DD-RSH-CAM predicts that gamma-Bi2WO6 has a calculated band gap by DD-RSH-CAM of 3.76 eV. r²SCAN gives ZnHfN2 (P3m1) a flatness of the equilibrium shape of 1.03. r²SCAN predicts that Pd3HgPbSe2 (R-3m, no. 166) has a shear modulus of 23 GPa and a Young's modulus of 62 GPa. r²SCAN predicts that MnCuGa (P6_3/mmc, no. 194) has an elongation of the equilibrium shape of 1, a flatness of the equilibrium shape of 1.24, a share of the equilibrium shape on its main form of face of 64 %, a mean surface energy of the equilibrium shape of 1.39 J/m², a formation energy of a 5 nm particle of -0.037 eV per atom and a sphericity of the equilibrium shape of 0.93. r²SCAN gives BiCd4O(BO3)3 (Cm, no. 8) a density of 6.42 g/cm³, an energy above competing phases of 2 meV/atom and a cohesive energy of 4.81 eV/atom. r2SCAN+rVV10 predicts that K2BeGeTe4 (I-42m) has a shear modulus of 15 GPa and a Young's modulus of 38 GPa. r²SCAN gives Ac2HgS4 (C2/m, no. 12) a density of 5.87 g/cm³, an energy above competing phases of 0 meV/atom and a cohesive energy of 4.64 eV/atom. r2SCAN+rVV10 gives a TaGeAs(001) slab (P4/nmm, no. 129) a work function of 5.29 eV.